Computed values

formula  space group  case  theory  remark  result
low-density amorphous InGaZnO<sub>4</sub> (5.53 g/cm³)  -  O atom (of a hydroxyl; neighbours Ga at 1.94 Å (which has 4 O), Zn at 2.00 Å (4 O), In at 2.34 Å (5 O); H at 1.005 Å; 1.0 Å from the defect) at an O vacancy holding two H (charge +2; as one H on metal and a hydroxyl; the missing O was bonded to 2 In and 1 Zn; nearest metals In at 2.1 Å, In at 2.1 Å, Zn at 2.6 Å, Zn at 3.6 Å and Zn at 3.6 Å)  LAK on r2SCAN geometries  such values missed their lab check; a learned potential made the glass  ¹⁷O C_Q -4.34 MHz; electric-field-gradient (EFG) asymmetry η 0.24
gas-phase dissociation SiF3(NEt2)⁻ → SiF3 + NEt2⁻  -  -  ωB97M-V//ωB97X-D3(BJ)  not checked against measurements; the ion is at best metastable; a dipole-bound anion wouldn't show in this basis  fragmentation energy at 0 K 3.09 eV
single Mo adatom on the Cu(100) surface alloy with 25 at.% Sb in the outermost layer  -  -  GGA-PBEsol  the same calculation in r2SCAN+rVV10 missed its lab check on metal adatoms; the adatom is metastable, as it's lower once it enters or rearranges the surface; the added element's arrangement is assumed  adsorption energy relative to the free atom (negative = bound) -2.781 eV
bare W(110)  -  reaction Hf(MeCp)2Me(OMe) → C14H19HfO* + H* (by C-H scission; Hf(MeCp)2Me(OMe) = methoxo(methyl)bis(methylcyclopentadienyl)hafnium) at a full inhibitor layer of acetylacetone (enol) (bound by Hacac → C5H7O2* + ½ H2; 2.7 per nm²), 1.48 nm² cell, gas at 10 Pa  transition-state theory on r2SCAN+rVV10  not checked against measurements; an unconfirmed saddle; with estimated vibrations  k<sub>B</sub> T² d ln k/dT for the reaction from the adsorbed state at 250 °C 1.53 eV; log10(A / s⁻¹) for the reaction from the adsorbed state at 250 °C 10.7; log k (base 10, k in s⁻¹) for the surface reaction from the adsorbed state at 250 °C -4.1; log k<sub>b</sub> (base 10, backward reaction, s⁻¹) at 250 °C 4.2; log10 of the reaction probability at 250 °C -16.0
gas-phase dissociative electron attachment e⁻ + GeMe3(iPr) → GeMe2(iPr)⁻ + CH3  -  -  r2SCAN-D4//ωB97X-D3(BJ)  not checked against measurements  thermochemical onset at 0 K 1.92 eV
a-HfO<sub>2</sub> functionalized with OH at 6.7 groups/nm²  -  intact adsorbed HF, 0.84 nm⁻² coverage  r2SCAN on r2SCAN+rVV10 geometries  one small patch, and a learned potential made the glass; partly dissociated, with a bond stretched by over 18%; at best metastable, as a reacted form is lower  vacuum level (VL) shift due to the adsorbate, referenced to the adsorbate-free surface 0.35 eV
gaseous CClBr2  -  name: dibromochloromethyl radical  ωB97M-V without VV10//ωB97X-D3(BJ)  not checked against measurements  static electronic polarizability (α<sub>xx</sub> + α<sub>yy</sub> + α<sub>zz</sub>)/3 10.6 Å3
OH-terminated anatase TiO<sub>2</sub>(001) (4.7 terminal OH nm⁻²)  -  C atom (bonded to 3 H and Si; one of 3 alike) of intact adsorbed SiMe3(NMe2), 0.78 nm⁻² coverage  HSE06 ΔSCF on r2SCAN+rVV10 geometries  not checked against measurements; the real surface's full reconstruction is left out; at best metastable, as a reacted form is lower  ΔBE(C 1s) vs. C bonded to 3 H and 1 Si in Me3SiNMe2(g) -0.38 eV
SiO<sub>2</sub> (amorphous, surface OH: 4.1 nm⁻²)  -  band of the antisymmetric C-H stretch of CH3 bonded to N (the higher in wavenumber of 2 such; 4 modes per cell) at the reacting site before the step O-H* + O-Hf(C5H5)(NMe2)2* → (O)2Hf(C5H5)(NMe2)* + HNMe2 (earlier: HfCp(NMe2)3 binds at O-H and loses NMe2 as HNMe2), 1.5 nm² per periodic cell  rev-vdW-DF2  such values missed their lab check in r2SCAN+rVV10; one small patch, and a learned potential made the glass  intensity-weighted mean harmonic frequency 2984 cm^-1
Rh substituted at the Ta position in non-crystalline Ta<sub>50</sub>Si<sub>20</sub>N<sub>30</sub>  -  arithmetic mean over sites  r²SCAN  a learned potential made the glass  Bader partial charge of rhodium -0.67 e; V<sub>B</sub>(Rh) 17.9 Å3; Rh magnetic moment 0.0 Bohr magnetons; minimum interatomic distance to Rh 2.09 angstrom
F-43m InAs containing 6.6×10²⁰ cm⁻³ of C_As defects (3.7% of As sites)  -  neutral dopants in a periodic supercell, lattice constants fixed at the undoped r2SCAN+rVV10 values, without SOC  LAK on r2SCAN geometries  the same calculation in HSE06 missed its lab check  computed dopant-induced band-gap change ΔE<sub>g</sub> between host-derived band edges -0.140 eV
β-Si<sub>3</sub>N<sub>4</sub>  -  Ti<sub>Si</sub>–Si<sub>N</sub> pair, charge +3, Cs symmetry, local vibrational mode: the 2nd highest of 4, mostly of atoms other than the defect's Si, in a phonon gap  r²SCAN  its lab check passed, but had no case like this  change in harmonic wavenumber when the defect's silicon-28 atom is replaced by silicon-30 -0.7 cm^-1
clean Al0.5Ga0.5As(110)  -  reaction PH3(g) → PH2* + H* (dissociative adsorption; PH2 goes to the Ga atom and H to the As atom) at two bonded surface atoms (bare Ga and bare As), 1.36 nm² cell  ωB97M-V//r2SCAN+rVV10  r2SCAN+rVV10 missed its lab check on barriers; one random arrangement of the alloy  transition-state energy relative to the adsorbed state 1.70 eV; apparent activation energy (TS relative to the separated reactants) 0.91 eV; reverse reaction barrier 1.44 eV
pristine p(2×2)-reconstructed Si(100) with buckled dimers  -  Ta atom (in Cl4Ta; bonded to 4 Cl, and to Si of the surface) of reacted TaCl5 (split into Cl4Ta (on Si) and Cl (on Si)), 0.85 nm⁻² coverage  PBEsol ΔSCF on r2SCAN+rVV10 geometries  not checked against measurements; other products may be lower; less sure, as electrons probably drifted into a level that the hole pulls down; less sure for a transition metal in a compound  Ta 4f7/2 core-level shift with respect to Ta bound to 5 Cl atoms in gaseous TaCl<sub>5</sub> -3.59 eV
amorphous In-Ga-Zn oxide (In:Ga:Zn = 1:1:4)  -  Zn atom (neighbours O at 1.97, 2.01, 2.03 and 2.12 Å; nearest metal Zn at 2.90 Å; 2.29 Å from the defect) at an O vacancy (charge +1; the missing O was bonded to 2 In and 2 Zn; nearest metals In at 1.7 Å, Zn at 2.0 Å, Zn at 2.3 Å, Ga at 3.0 Å and In at 3.1 Å)  r²SCAN  a learned potential made the glass; this form is never the stable one in HSE06  integrated s spin density within the atom's PAW sphere 0.009 electrons; on-site p spin magnetisation within the PAW radius 0.008 electrons; d-orbital spin population in the atom's PAW sphere 0.008 electrons
bare RuAl(110)  -  surface Ru atom (bonded to 6 Al and 4 Ru, and to N and O of the adsorbate; level with the adsorbate-free surface's top heavy atom) beside reacted NO (split into N (on Al and Ru) and O (on Al and Ru)), coverage 1.00 per nm²  PBEsol ΔSCF on r2SCAN+rVV10 geometries  its lab check passed, but had no case like this; its calibration, in a metal, may not carry over; other products may be lower  Ru 3d5/2 BE (vs. E<sub>F</sub>, one-point calibration to experiment) 279.37 eV
p-OSG (SiCOH) with 2 CH3 per 3 Si (cell composition Si<sub>27</sub>C<sub>18</sub>O<sub>45</sub>H<sub>54</sub>)  -  reaction Si-O + H2O → Si-OH + H-O of one molecule with one Si-O bond, at one 1.63 Å bond picked for a low product, with the attacked Si bonded to 3 O and 1 C, and the leaving O to 2 Si at an angle of 160° to the bond, in the product  r2SCAN+rVV10  the glass is a bond-switching model  Bader charge on the attacked Si atom 3.15 e; net Bader charge on the departing O -1.51 e; atoms-in-molecules (AIM) net charge of the molecule's oxygen -1.48 e; q<sub>Bader</sub>(transferred H) 0.69 e
interstitial hydrogen in amorphous indium gallium zinc oxide (In:Ga:Zn = 2:1:1)  -  -1 charge state, Ga–OH–In hydroxyl, d(Ga–O) = 1.93 Å, d(In–O) = 2.08 Å, d(H···O) = 1.97 Å to the next O  r²SCAN  a learned potential made the glass; this method's wavenumbers just missed their lab check  harmonic O–H bond-stretching wavenumber 3454 cm^-1; d_O-H 0.979 angstrom; Bader net charge on hydrogen 0.61 e
the reaction CH3C(O)NC* → CH3CO* + CN* on Ir(111)  -  -  r2SCAN+rVV10//rev-vdW-DF2  not checked against measurements  reaction energy relative to isolated adsorbed species, without coadsorbate interactions 0.21 eV
regular In–O bond near the interface between amorphous InGaZnO<sub>4</sub> and amorphous Al<sub>2</sub>O<sub>3</sub> on top of it  -  2.0 Å into the amorphous InGaZnO4 from interface 1, total charge 0, reaction: among the atoms of In-O + HF, a step that breaks In-O, In-O, In-O, In-O, Zn-O, O-Al and O-H and forms In-O, In-O, In-F, In-O, O-Al, O-Al and O-H  HSE  one path at one site in one model; a more direct path may be much lower; may include a change elsewhere in the stack; not checked against measurements  energy of the transition state with respect to the neutral site plus free HF 0.15 eV
AlN  -  Si<sub>Al</sub>–Ge<sub>Al</sub> pair, charge 0, Cs symmetry, atom: the defect's Si, with 4 N as neighbours  r²SCAN  -  highest local vibrational mode (LVM) frequency with only this atom allowed to move 611 cm^-1; Einstein-oscillator wavenumber ν̃_E for one atom vibrating along its second-stiffest axis in an otherwise rigid lattice 535 cm^-1; ν̃_E (softest axis, all other atoms fixed) 529 cm^-1
NbB<sub>2</sub>  P6/mmm  Co<sub>B</sub>  PBEsol on r2SCAN geometries  not checked against measurements  Co impurity formation energy, referenced to bulk Co and bulk B 0.11 eV
CH<sub>3</sub>CH<sub>2</sub>CH<sub>2</sub>* on Si-terminated CoSi<sub>2</sub>(111)  -  -  r2SCAN+rVV10//rev-vdW-DF2  the same calculation in rev-vdW-DF2 missed its lab check  ΔE<sub>form</sub> (ref. CH<sub>4</sub>(g) and H<sub>2</sub>(g)) 1.39 eV
CF<sub>2</sub>(ads) on clean Ni(111)  -  adsorbed as the whole molecule, 1.20 per square nanometre  rev-vdW-DF2  the same calculation in r2SCAN+rVV10 missed its lab check  adsorption energy E<sub>ads</sub> (negative = exothermic) -2.45 eV